Simulation summary

We ran rev-vdW-DF2 with spin-orbit coupling on a 6-layer stack of WS2 in AbA BcB AbA BcB CaC AbA stacking (sites lettered from the bottom, anions in capitals) (remark: not checked against measurements) and found that its contribution of layer 5 from the bottom to the conduction band minimum is 6 % and its contribution of layer 6 from the bottom to the conduction band minimum is 1 %.